Computed values

We ran DFT-LDA on BaPb3Mg2F12 (Amm2) (remark: doubtful: it includes the strain energy of another functional's geometry) and found that its excess enthalpy over a mechanical mixture of I4/mmm Ba2MgF6 and I4/mmm Pb2MgF6 is -7.878 meV atom⁻¹.